Computed values

At the r2SCAN on HSE06 geometries level, the Mo<sub>Hf</sub> defect in baddeleyite-type HfO<sub>2</sub> (charge +1, spin 1/2, about C1 symmetry, nucleus: O with 1 Mo at 1.93 Å and 2 Hf at 2.13 to 2.21 Å, 1.93 Å from the atom with the most spin) shows a ¹⁷O NQCC of -2.93 MHz and a spin density integrated over the atom's Voronoi cell of 0.030 electrons. At the r2SCAN on HSE06 geometries level, the Ge<sub>Si</sub>-O<sub>i</sub> associate in α-quartz SiO<sub>2</sub> (space group P3<sub>2</sub>21) (charge +2, spin 1, about C1 symmetry, nucleus: O with 1 Si at 1.64 Å and 1 Ge at 1.72 Å, 2.61 Å from the atom with the most spin) shows a ¹⁷O NQCC of -6.25 MHz and a spin density integrated over the atom's Voronoi cell of 0.024 electrons. At the DD-PBE0 on HSE06 geometries level, the V<sub>Hf</sub>-H<sub>i</sub> associate in HfSiO<sub>4</sub> (space group I4<sub>1</sub>/amd) (charge 0, spin 1/2, about C1 symmetry, nucleus: O with 1 Si at 1.61 Å and 2 Hf at 2.13 to 2.27 Å, 2.73 Å from the atom with the most spin) (remark: this charge is never the stable one; the sign means little, as η is near 1) shows a ¹⁷O NQCC of -2.79 MHz. According to r2SCAN on HSE06 geometries, the F<sub>O</sub> defect in θ-Al<sub>2</sub>O<sub>3</sub> (space group C2/m) (charge 0, spin 1/2, on the O site with 3 Al at a mean 1.79 Å, about Cs symmetry, nucleus: O with 3 Al at 1.76 to 1.87 Å, 3.05 Å from the atom with the most spin) (remark: this charge is never the stable one) has a ¹⁷O NQCC of 3.10 MHz and a spin density integrated over the atom's Voronoi cell of 0.041 electrons. At the r2SCAN on HSE06 geometries level, the Al<sub>Hf</sub>-V<sub>O</sub> associate in ZrHfO<sub>4</sub> (space group Pc) (polar orthorhombic phase, Hf and Zr in alternate (001) planes, charge +2, spin 1/2, on the O site with 2 Hf and 2 Zr at a mean 2.19 Å, about C1 symmetry, nucleus: O with 1 Al at 1.96 Å, 1 Hf at 2.05 Å and 1 Zr at 2.19 Å, 2.39 Å from the atom with the most spin) shows a ¹⁷O NQCC of -2.45 MHz and a spin density integrated over the atom's Voronoi cell of 0.205 electrons. At the PBEsol on HSE06 geometries level, Al on Zn's site next to interstitial O in InGaZnO4 (space group P2/m) (Ga and Zn ordered in rows, charge 0, spin 1/2, about C1 symmetry, nucleus: O with 1 Al at 1.82 Å, 1 Ga at 1.82 Å, 1 O at 2.05 Å and 1 Zn at 2.24 Å, part of the defect, 2.05 Å from the atom with the most spin) (remark: this charge is never the stable one; the sign means little, as η is near 1) shows a ¹⁷O NQCC of -4.92 MHz. At the PBEsol on HSE06 geometries level, the N<sub>O</sub>-N<sub>O</sub> associate in wurtzite ZnO (space group P6<sub>3</sub>mc) (charge +1, spin 1/2, about C1 symmetry, nucleus: O with 4 Zn at 1.92 to 1.98 Å, 3.82 Å from the atom with the most spin) (remark: this charge is never the stable one; the sign means little, as η is near 1) shows a ¹⁷O NQCC of 0.80 MHz. At the r2SCAN on HSE06 geometries level, a vacancy of Ti in anatase TiO2 (space group I41/amd) (charge 0, spin 1, about C1 symmetry, nucleus: O with 1 O at 1.21 Å, part of the defect and with the most spin) (remark: the state is in doubt) shows a ¹⁷O NQCC of -8.90 MHz and a spin density integrated over the atom's Voronoi cell of 1.002 electrons. At the r2SCAN on HSE06 geometries level, a vacancy of Ga next to interstitial H in beta-Ga2O3 (space group C2/m) (charge -1, spin 1/2, on the Ga site with 4 O at a mean 1.84 Å, about Cs symmetry, nucleus: O with 2 Ga at 1.98 Å, with the most spin) shows a ¹⁷O NQCC of -13.9 MHz and a spin density integrated over the atom's Voronoi cell of 0.890 electrons. At the r2SCAN on HSE06 geometries level, the Cu<sub>In</sub> defect in cubic In<sub>2</sub>O<sub>3</sub> (charge -1, spin 1/2, on the In site with 6 O at a mean 2.19 Å, about C2 symmetry, nucleus: O with 3 In at 2.07 to 2.14 Å, 2.43 Å from the atom with the most spin, mean of 2 alike) (remark: the sign means little, as η is near 1) shows a ¹⁷O NQCC of 2.39 MHz. At the DD-PBE0 on HSE06 geometries level, the B<sub>Ge</sub> defect in α-quartz GeO<sub>2</sub> (space group P3<sub>1</sub>21) (charge +1, spin 1, about C1 symmetry, nucleus: O with 1 B at 1.56 Å and 1 Ge at 1.90 Å, with the most spin) (remark: a lower, rearranged state exists; the sign means little, as η is near 1) shows a ¹⁷O NQCC of -13.2 MHz.